Simulation summary

According to r²SCAN, LaCd5 (P6/mmm) (on the lattice of LaAg5) has a nearest-neighbor distance averaged over all atoms of 2.890 Å and an avg. 1NN shell distance (Cd site) of 2.830 Å. According to HSE06, Pt2Hf (I4/mmm, tetragonal) has a calculated band gap of 0.00 eV.